## VW2C2 in Immm, orthorhombic
SevenNet-l3i5 (machine-learned potential) results
bulk modulus: 267 GPa

## SrPbF6 in R-3, rhombohedral
DD-r2SCANH+SOC results
calculated smallest direct gap: 10.06 eV

## AlN in Fm-3m, cubic, -2% equibiaxial strain in (110)
PET-OMAD-S+D3(BJ) (machine-learned potential) results
mean lattice thermal conductivity at 300 K: 124.9 W/(m K)
mean lattice thermal conductivity at 300 K with a single isotope of each element: 125.1 W/(m K)
measured: unstrained AlN (P63mc): thermal conductivity 170 W/(m K) (packaging material)

## InBN2 in P-4m2, tetragonal
r2SCAN+rVV10 results
volume: 10.0 Å³/atom

## InGa2S2 in R3m
PET-OMat-S (machine-learned potential) results
lowest optical phonon at the zone centre (negative if imaginary): 48.53 cm⁻¹

## cubic ZrO2
LDA results
static dielectric constant: 36.6
measured: static permittivity 29.3 (cubic)

## Nb2CSb in P63/mmc, hexagonal, lattice parameters set to Hf2CSb values
AM05 results
calculated band gap: 0.00 eV

## ScHfCu2 in I4/mmm, tetragonal
PBEsol results
volume: 16.4 Å³/atom